At the DFT-r2SCAN level, RbK4AgSb2 in R-3m shows a min. optical phonon freq. at Γ (imag. as negative) of 38.34 cm⁻¹. According to DD-PBE0, Mg2CdTeSe2 in Cc has a calculated E_g of 2.90 eV. According to DFT-r2SCAN, InGaAl4P6 in P3m1 (-1% isotropic strain within the (0001) plane) has a static k value of 10.2. At the DFT-r2SCAN level, MgCa2S3 in Immm (remark: doubtful) shows an electron effective mass of 0.44 m0.